According to DFT-r2SCAN, N on O's site next to Nb on Hf's site in monoclinic HfO2 (P21/c) (charge 0, on the O site with 4 Hf at 2.14 to 2.25 Å) (remark: such values missed their lab check, which had only other elements; the frozen core may make Hf's shifts 10 to 20% too large) has an initial-state Hf 4f BE shift vs. the perfect crystal (avg. of 2 atoms, 2.7 Å from defect center) of -0.16 eV, a Hf 4f EB(defective) − EB(pristine) in the initial-state picture for an atom 3.0 Å from the defect centre of -0.08 eV and a Hf 4f EB(defective) − EB(pristine) in the initial-state picture for an atom 4.6 Å from the defect centre of 0.12 eV.

According to RPBE//rev-vdW-DF2, IrCl3 adsorbed on an IrSi(011) slab (axes b < a < c), Si-terminated and precovered with 7.6 Si per nm² (cell cross-section 1.57 nm^2) (remark: the same calculation in rev-vdW-DF2 missed its lab check on clean surfaces; an adsorbed state may be short-lived; it may split as it lands) has a surface binding energy of the adsorbate, Eb (negative if bound) of -4.84 eV.

According to HISS, v_B in zinc-blende boron nitride (spin-polarized, total moment 2 μB at charge state -1 and 1 μB at charge state -2) (remark: such values missed their lab check) has a Franck–Condon shift dFC in charge state -1, from the geometry of charge state -2 of 0.59 eV, a S (q = -1, from the q = -2 geometry) of 5.2, an effective vibrational quantum ħΩ at charge -1 along the generalized coordinate Q between charge states -1 and -2 of 101 meV, a Franck–Condon shift dFC in charge state -2, from the geometry of charge state -1 of 0.63 eV, a S (q = -2, from the q = -1 geometry) of 5.2 and an effective vibrational quantum ħΩ at charge -2 along the generalized coordinate Q between charge states -1 and -2 of 113 meV.

According to PBEsol on HSE06 geometries, the Hf_Al-O_N associate in aluminium nitride (charge -1, spin 1/2, about Cs symmetry, nucleus: Al with 3 N at 1.94 to 1.96 Å, 2.7 Å from the atom with the most spin) (remark: the isotropic part lacks core polarization) has a ²⁷Al isotropic hyperfine coupling constant of -51.2 MHz and a b(²⁷Al) = (A∥ − A_iso)/2 of -4.78 MHz.

According to PBEsol on HSE06 geometries, the Si_Hf-Ta_Hf associate in hafnium zirconate (Pc, #7) (polar orthorhombic phase, Hf and Zr in alternate (001) planes, charge 0, spin 1/2, about C1 symmetry, nucleus: Hf with 7 O at 2.03 to 2.29 Å, 3.74 Å from the atom with the most spin) (remark: hardly checked against measurements for such a metal; this charge is never the stable one; the isotropic part lacks core polarization) has an isotropic hyperfine coupling constant of ¹⁷⁷Hf of 1.49 MHz and a ¹⁷⁷Hf dipolar HFC A_dip (A∥ = A_iso + 2A_dip) of 0.54 MHz.

According to r²SCAN+rVV10, the band of the antisymmetric deformation of CH3 bonded to C (mixed with the antisymmetric deformation of CH3 bonded to O; 4 modes per cell) at the reacting site after the step Si-H* + Hf(MeCp)2Me(OMe) → Si-Hf(MeCp)2(OMe)* + CH4 on H-terminated Si(100)-(2×1) (one H per dimer atom) (supercell cross-section 1.2 nm²) (remark: the product may have lower forms) has a participation of the named motion in the band of 61 %.

According to r²SCAN+rVV10, the etch step (*Ge)Ge(OH)3 + H2O(g) → *GeH + Ge(OH)4(g) (H2O breaking the last Ge-Ge back bond) on Ge(111), with one H on each top Ge atom (1.25 nm² cell) has a change in surface-normal dipole per cell at the TS vs. the pre-reaction surface (outward positive) of 0.35 e Å, a Hirshfeld partial charge on the reacting oxygen in the transition state of -0.14 e, a Hirshfeld partial charge on the reacting hydrogen in the transition state of 0.09 e and an outward surface dipole change per cell from before to after the step, with any gas-phase product removed of 0.08 e Å.

At the optB88-vdW//rev-vdW-DF2 level, the reaction Ni(PF3)* → Ni* + PF3* on Ni-terminated δ-Ni2Si(100) (axes b < a < c) precovered with 8.6 SiCl per nm² (1.05 nm² cell) (remark: this method puts whole depositions too far uphill; the layer rearranges into a higher form than its reference, and a lower one may exist; the layer rearranges into a lower form than its reference; the layer has a lower arrangement that the search missed) shows a reaction energy at infinite separation of the adsorbed species of -0.32 eV.

At the rev-vdW-DF2 level, SiH3N(CH3)2* → SiH2N(CH3)2* + H* on the Si-terminated tetragonal WSi2(112) surface with 4.0 N(CH3)2/nm² preadsorbed (cell cross-section 1.24 nm^2) shows a Si-H bond length in the transition state (breaking bond) of 1.89 angstrom, an imaginary frequency of the transition state (magnitude, rigid slab) of 399 cm^-1, a q_ads(TS), net Bader charge of -0.31 e and a ΔZPE‡ (forward) of -0.04 eV.

At the TASK on r²SCAN geometries level, heavily germanium-doped InN (P63mc, 6.25% of the indium replaced, 2.0×10²¹ dopant atoms/cm³) (neutral dopants on a regular lattice, r2SCAN cell of the dopant-free crystal, SOC off) (remark: not checked against measurements) shows a number of conduction-band electrons per donor of 1.

At the PBEsol on HSE06 geometries level, the La_Zr-N_O associate in monoclinic zirconium(IV) oxide (P21/c, #14) (charge +3, spin 1/2, on the O site with 3 Zr at a mean 2.09 Å, about C1 symmetry, nucleus: Zr with 7 O at 2.02 to 2.30 Å and 1 N at 2.58 Å, 2.58 Å from the atom with the most spin) (remark: the isotropic part is numerically unsure by about 3 MHz; the isotropic part lacks core polarization) shows an isotropic component of the ⁹¹Zr hyperfine tensor of -15.2 MHz.

According to rev-vdW-DF2, the band of the umbrella of CH3 bonded to C (mixed with the wag of CH2 bonded to C and N; 3 modes per cell) at the reacting site after the step O-SiMe3* + SiH2(NEt2)2 → O-SiH2(NEt2)* + SiMe3(NEt2) (earlier: SiMe3(NMe2) binds at O-H and loses NMe2 as HNMe2) on alpha-cristobalite SiO2 (101) surface carrying 4.9 × 10¹⁴ single silanols/cm² (supercell cross-section 1.6 nm²) (remark: not checked against measurements; the product may have lower forms) has an IR band intensity per simulation cell (electric field along the surface normal) of 20 km/mol.

According to r²SCAN with half a core hole, an O atom (neighbours Ga at 1.85 Å (which has 4 O), In at 2.22 Å (6 O), In at 2.33 Å (6 O), In at 2.38 Å (6 O)) in amorphous In-Ga oxide (In:Ga = 2:1) (defect-free, quenched sample 7, 1 eV broadening, energy scale calibrated to ZnO's measured peak) (remark: not checked against measurements; a learned potential made the glass) has an O K-edge absorption cross section at the 1st of 2 peaks of 1.35 Mb and an oxygen K-edge photoabsorption cross section at peak 2 of 2 of 0.94 Mb.

At the binary-encounter-Bethe (BEB) theory on G0W0 levels//ωB97X-D3(BJ) level, gaseous Hf(CF3)Cl3 (name: trichloro(trifluoromethyl)hafnium) (remark: not checked against measurements) shows a kiz (Maxwellian, Te = 2 eV) of 1.8e-16 m³/s, a kiz (Maxwellian, Te = 3 eV) of 2.1e-15 m³/s, a kiz (Maxwellian, Te = 5 eV) of 1.8e-14 m³/s and a kiz (Maxwellian, Te = 10 eV) of 1.1e-13 m³/s.

At the ωB97X-D3(BJ) level, the TS for gas-phase activation of CH3OH by RhCl(PF3) via oxidative addition to form RhH(CH3O)Cl(PF3) (triplet PES) shows a distance between the O and H atoms of the bond being broken of 1.51 angstrom, a MBO of the breaking O–H bond of 0.28, an interatomic distance R(Rh-O) of the incipient bond of 2.04 angstrom, a BO_Mayer(Rh–O) of the forming bond of 0.53, an interatomic distance R(Rh-H) of the incipient bond of 1.59 angstrom and a BO_Mayer(Rh–H) of the forming bond of 0.63.

At the rev-vdW-DF2 level, the reaction Ti(N(CH3)2)3(Cp)* → Ti(N(CH3)2)3* + (Cp)* on Si-terminated C54-TiSi2(111) precovered with 8.8 Cl per nm² (cell cross-section 1.82 nm^2) (remark: this method missed its lab check on clean surfaces' barriers; the surface itself rearranges; the layer rearranges into a lower form than its reference; an adsorbed state may be short-lived; counts from the reactant's rearranged layer; may include a further rebuilding of the surface; a lower path may have been missed) shows an activation barrier relative to the adsorbed reactant of 1.74 eV.